First-principles data

We ran GGA-PBEsol on BaPb3(0001) in R-3m (film 14.3 angstroms in thickness) and found that its density of states within about 0.2 eV of the Fermi energy is 0.458 states/eV per atom.